Simulation summary

crystal & symmetry & system & theory & theoretical band gap [eV] & experiment \\
\hline
C$_{18}$H$_{15}$NO$_{2}$ & No. 4 & external pressure of 1.5 GPa & r²SCAN+D3(BJ) & 3.35 & - \\
LuGaO$_{3}$ & No. 12 & - & WC & 3.14 & - \\
SrPbSn$_{2}$O$_{6}$ & No. 121 & - & HSE06 & 2.92 & - \\
Ga2O3 & Pnma & +1.5% uniaxial strain along [100] & TPSSh & 2.58 & unstrained Ga2O3 (C2/m): band gap = 4.9 eV (direct) \\
NaSnCl$_{3}$ & No. 1 & at the lattice parameters of AgSnCl$_{3}$ & evGW0@r²SCAN & 5.07 & - \\
FeB & No. 187 & - & SCAN & 0.00 & FeB (Pnma): band gap = 0 eV (a metal, no gap) \\
Os$_{2}$PO$_{5}$ & No. 141 & - & TASK & 0.00 & - \\
Zr$_{6}$FeCd$_{5}$ & No. 71 & - & HSE06 & 0.00 & - \\
WZn$_{7}$ & No. 225 & - & AM05 & 0.00 & - \\
PbHg3S2Se2 & Pmm2 & Aem2 order & LDA & 0.82 & - \\
HfPd$_{2}$In & No. 123 & +1.5% [100] uniaxial strain & HSE06 & 0.00 & unstrained HfPd2In (Heusler, Fm-3m): band gap = 0 eV (a metal, no gap) \\
TiTaO$_{4}$ & No. 14 & - & HSE06 & 1.86 & - \\
CoAl$_{6}$Ge$_{2}$ & No. 189 & P$\bar{6}$2m-ordered, unlike-pair fraction 50% & r2SCAN & 0.00 & - \\
ordered K$_{2}$LiAl$_{0.5}$Ga$_{0.5}$P$_{2}$ & No. 23 & external pressure of 2 GPa & PBE0 & 3.30 & - \\
LaErCu$_{2}$Si$_{2}$ & No. 164 & - & r2SCAN & 0.00 & - \\
Ni2AuSn & Ama2 & at 4 GPa & PBEsol+DMFT & 0.00 & - \\